formula & system & functional & remark & result \\
\hline
the gas-phase ligand exchange Cu(dmap)2 + SiH(CH3)3 → CuH(dmap) + Si(CH3)3(OCH(CH2N(CH3)2)(CH3)) & dmap: 1-dimethylamino-2-propoxide & PBE0-D3(BJ)//ωB97X-D3(BJ) & not checked against measurements; the saddle lies below the separated products & H(TS) − H(separated reactants) at 298 K on the doublet (S = 1/2) surface 37.5 kJ mol⁻¹ \\
InH2Cl + H2 → InH3 + HCl (gas-phase protonolysis) & - & r2SCAN-D4//ωB97X-D3(BJ) & the same calculation in ωB97M-V missed its lab check on activation energies; the saddle lies below the separated products & H(TS) − H(separated reactants) at 298 K on the singlet (S = 0) surface 104.5 kJ mol⁻¹ \\
AlCl3 + HBr → AlBrCl2 + HCl (gas-phase protonolysis) & - & r2SCAN-D4//ωB97X-D3(BJ) & the same calculation in ωB97M-V missed its lab check on activation energies; the saddle lies below the separated products & H(TS) − H(separated reactants) at 298 K on the singlet (S = 0) surface -30.2 kJ mol⁻¹ \\
gas-phase protolysis TaH3Cp2 + HCl → TaH2Cp2Cl + H2 & - & PW6B95-D3(BJ)//ωB97X-D3(BJ) & the same calculation in ωB97M-V missed its lab check on activation energies & H(TS) − H(separated reactants) at 298 K on the singlet (S = 0) surface 57.9 kJ mol⁻¹ \\
W(OH)2Br3 + H2O → W(OH)3Br2 + HBr (gas-phase protonolysis) & - & ωB97M-V//ωB97X-D3(BJ) & this method missed its lab check on activation energies; strong spin-orbit coupling is left out & H(TS) − H(separated reactants) at 298 K on the doublet (S = 1/2) surface 7.2 kJ mol⁻¹ \\
homogeneous gas reaction in which TaF5 and SiCl(CH3)3 swap ligands to yield TaClF4 and SiF(CH3)3 & - & ωB97M-V//ωB97X-D3(BJ) & not checked against measurements & H(TS) − H(separated reactants) at 298 K on the singlet (S = 0) surface 21.3 kJ mol⁻¹ \\
reaction of GeH4 with Si2Cl6 to form GeH3SiCl3 and SiHCl3 in the gas phase & - & PBE0-D3(BJ)//ωB97X-D3(BJ) & not checked against measurements & H(TS) − H(separated reactants) at 298 K on the singlet (S = 0) surface 251.8 kJ mol⁻¹ \\
Al(C2H5)3 + PH3 → Al(C2H5)2(PH2) + C2H6 (gas-phase protonolysis) & - & CCSD(T)//ωB97X-D3(BJ) & the same calculation in ωB97M-V missed its lab check on activation energies & H(TS) − H(separated reactants) at 298 K on the singlet (S = 0) surface 76.9 kJ mol⁻¹ \\
gas-phase oxidative addition MoHCp(CO)2 + SiH2Cl2 → MoH(SiH2Cl)CpCl(CO)2 & - & PBE0-D3(BJ)//ωB97X-D3(BJ) & the same calculation in ωB97M-V missed its lab check on activation energies & H(TS) − H(separated reactants) at 298 K on the singlet (S = 0) surface -59.4 kJ mol⁻¹ \\
gas-phase reaction Hf(MeCp)2(CH3)2 + SiF(OH)(OSiH3)2 → Hf(OSiF(OSiH3)2)(MeCp)(CH3)2 + MeCpH & second reactant: a molecular model of a silanol beside a fluoride; surface modeled: silica; MeCpH: 1-methylcyclopentadiene & PBE0-D3(BJ)//ωB97X-D3(BJ) & not checked against measurements; part of the path wasn't followed, so the barrier may be higher & H(TS) − H(separated reactants) at 298 K on the singlet (S = 0) surface 40.1 kJ mol⁻¹ \\
gas-phase reaction Mo(N(CH3)2)4 + Si(NH2)4 → Mo(NHSi(NH2)3)(N(CH3)2)3 + HN(CH3)2 & second reactant: a molecular model of an amino group; surface modeled: silicon nitride & ωB97M-V//ωB97X-D3(BJ) & not checked against measurements; another of the model's groups binds in the highest saddle, which may lie too low & H(TS) − H(separated reactants) at 298 K on the singlet (S = 0) surface 22.7 kJ mol⁻¹ \\
RhCl3 + H2O2 → Rh(OOH)Cl2 + HCl (gas-phase protonolysis) & - & ωB97M-V//ωB97X-D3(BJ) & this method missed its lab check on activation energies; the saddle lies below the separated products; a ground state's spin is unsure & H(TS) − H(separated reactants) at 298 K on the singlet (S = 0) surface -39.2 kJ mol⁻¹ \\
gas-phase abstraction Ni(tmeda)Cl2 + F → Ni(CH3N(CH2)CH2CH2N(CH3)CH3)Cl2 + HF & tmeda: tetramethylethylenediamine & r2SCAN-D4//ωB97X-D3(BJ) & the same calculation in ωB97M-V missed its lab check on activation energies; spin-contaminated; part of the path wasn't followed, so the barrier may be higher & H(TS) − H(separated reactants) at 298 K on the doublet (S = 1/2) surface -120.2 kJ mol⁻¹ \\
gas-phase ligand exchange InCl3 + Si(CH3)3(N(CH3)2) → In(N(CH3)2)Cl2 + SiCl(CH3)3 & - & ωB97M-V//ωB97X-D3(BJ) & not checked against measurements; the saddle lies below the separated products & H(TS) − H(separated reactants) at 298 K on the singlet (S = 0) surface 22.6 kJ mol⁻¹ \\
gas-phase protolysis Ru(MeCp)2 + N2H4 → Ru(NH2NH)(MeCp) + MeCpH & MeCpH: 1-methylcyclopentadiene & r2SCAN-D4//ωB97X-D3(BJ) & the same calculation in ωB97M-V missed its lab check on activation energies; the saddle lies below the separated products; part of the path wasn't followed, so the barrier may be higher & H(TS) − H(separated reactants) at 298 K on the singlet (S = 0) surface 159.2 kJ mol⁻¹ \\
homogeneous gas reaction in which ZrCl4 and GeH4 swap ligands to yield ZrHCl3 and GeH3Cl & - & PW6B95-D3(BJ)//ωB97X-D3(BJ) & not checked against measurements; the saddle lies below the separated products & H(TS) − H(separated reactants) at 298 K on the singlet (S = 0) surface 130.5 kJ mol⁻¹ \\
homogeneous gas reaction B(CH3)3 + O → B(CH2)(CH3)2 + OH (abstraction by O) & - & ωB97M-V//ωB97X-D3(BJ) & this method missed its lab check on activation energies & 298 K activation enthalpy for the triplet channel measured from the separated-reactant asymptote 11.7 kJ mol⁻¹ \\
gas-phase abstraction Al(CH3CH(CH3)O)(CH3)2 + Cl → Al(CH3CH(CH3)O)(CH2)(CH3) + HCl & - & PBE0-D3(BJ)//ωB97X-D3(BJ) & the same calculation in ωB97M-V missed its lab check on activation energies; the saddle lies below the separated products & H(TS) − H(separated reactants) at 298 K on the doublet (S = 1/2) surface -48.0 kJ mol⁻¹ \\
Rh(C2H4)2(acac) + SiH2Cl2 → RhH(SiHCl2)(C2H4)2(acac) (gas phase, oxidative addition) & acac: acetylacetonate & PW6B95-D3(BJ)//ωB97X-D3(BJ) & the same calculation in ωB97M-V missed its lab check on activation energies & H(TS) − H(separated reactants) at 298 K on the singlet (S = 0) surface 8.7 kJ mol⁻¹ \\
gas-phase ligand exchange Ti(N(CH3)2)2Cl2 + Si2H6 → TiH(N(CH3)2)2Cl + SiH3SiH2Cl & - & r2SCAN-D4//ωB97X-D3(BJ) & not checked against measurements; the saddle lies below the separated products & H(TS) − H(separated reactants) at 298 K on the singlet (S = 0) surface 113.2 kJ mol⁻¹ \\
gas-phase reaction Ru(C2H5)Cp(CO)2 + Si(NH2)(OSiH3)3 → Ru(NH2)Cp(CO)2 + Si(OSiH3)3(CH2CH3) & second reactant: a molecular model of an amino group on oxide; surface modeled: silicon oxynitride & PBE0-D3(BJ)//ωB97X-D3(BJ) & not checked against measurements; part of the path wasn't followed, so the barrier may be higher & H(TS) − H(separated reactants) at 298 K on the singlet (S = 0) surface 240.2 kJ mol⁻¹ \\
the gas-phase abstraction CoH(PF3)4 + Cl → Co(PF3)4 + HCl & - & PBE0-D3(BJ)//ωB97X-D3(BJ) (ωB97X-V for some structures) & the same calculation in ωB97M-V missed its lab check on activation energies & H(TS) − H(separated reactants) at 298 K on the doublet (S = 1/2) surface -96.6 kJ mol⁻¹ \\
TaH2F3 + H2 → TaH3F2 + HF (gas-phase protonolysis) & - & PBE0-D3(BJ)//ωB97X-D3(BJ) & the same calculation in ωB97M-V missed its lab check on activation energies; the saddle lies below the separated products & H(TS) − H(separated reactants) at 298 K on the singlet (S = 0) surface 127.3 kJ mol⁻¹ \\
Ta(CH3)3Cl2 + CH3SH → Ta(CH3S)(CH3)3Cl + HCl (gas-phase protonolysis) & - & ωB97M-V//ωB97X-D3(BJ) & this method missed its lab check on activation energies & H(TS) − H(separated reactants) at 298 K on the singlet (S = 0) surface 74.7 kJ mol⁻¹ \\
the gas-phase oxidative addition Rh(acac)(cod) + N2H4 → Rh(acac)(NH2)2(cod) & acac: acetylacetonate, cod: 1,5-cyclooctadiene & ωB97M-V//ωB97X-D3(BJ) & this method missed its lab check on activation energies; spin-contaminated & H(TS) − H(separated reactants) at 298 K on the singlet (S = 0) surface 210.6 kJ mol⁻¹ \\
gas-phase abstraction Rh(C2H4)2(acac) + Br → Rh(CH3C(O)CHC(CH2)O)(C2H4)2 + HBr & acac: acetylacetonate & PW6B95-D3(BJ)//ωB97X-D3(BJ) & the same calculation in ωB97M-V missed its lab check on activation energies; the saddle lies below the separated products & H(TS) − H(separated reactants) at 298 K on the doublet (S = 1/2) surface 20.0 kJ mol⁻¹ \\
homogeneous gas reaction in which WH(O)F3 and AlH3 swap ligands to yield WH2(O)F2 and AlH2F & - & ωB97M-V//ωB97X-D3(BJ) (ωB97X-V for some structures) & not checked against measurements; the saddle lies below the separated products & H(TS) − H(separated reactants) at 298 K on the singlet (S = 0) surface -86.9 kJ mol⁻¹ \\
W(NH2)Cl5 + NH3 → W(NH2)2Cl4 + HCl (gas-phase protonolysis) & - & r2SCAN-D4//ωB97X-D3(BJ) & the same calculation in ωB97M-V missed its lab check on activation energies & H(TS) − H(separated reactants) at 298 K on the singlet (S = 0) surface 25.4 kJ mol⁻¹ \\
gas-phase protolysis Ir(EtCp)(CO)2 + HI → IrI(CO)2 + EtCpH & EtCpH: 1-ethylcyclopentadiene & ωB97M-V//ωB97X-D3(BJ) & this method missed its lab check on activation energies & H(TS) − H(separated reactants) at 298 K on the singlet (S = 0) surface 98.7 kJ mol⁻¹ \\
oxidative addition RhH(PF3)3(g) + SiH2Cl2(g) → RhH(SiH2Cl)Cl(PF3)3(g) & - & r2SCAN-D4//ωB97X-D3(BJ) & the same calculation in ωB97M-V missed its lab check on activation energies & H(TS) − H(separated reactants) at 298 K on the singlet (S = 0) surface 14.5 kJ mol⁻¹ \\
Si(CH3)4 + CH3SH → Si(CH3)3(SCH3) + CH4 (gas-phase protonolysis) & - & PBE0-D3(BJ)//ωB97X-D3(BJ) & the same calculation in ωB97M-V missed its lab check on activation energies & H(TS) − H(separated reactants) at 298 K on the singlet (S = 0) surface 205.3 kJ mol⁻¹ \\
oxidative addition Ir(CH2CHCH2)(CO)2(g) + HI(g) → IrH(CH2CHCH2)I(CO)2(g) & - & r2SCAN-D4//ωB97X-D3(BJ) & the same calculation in ωB97M-V missed its lab check on activation energies & H(TS) − H(separated reactants) at 298 K on the singlet (S = 0) surface -34.4 kJ mol⁻¹ \\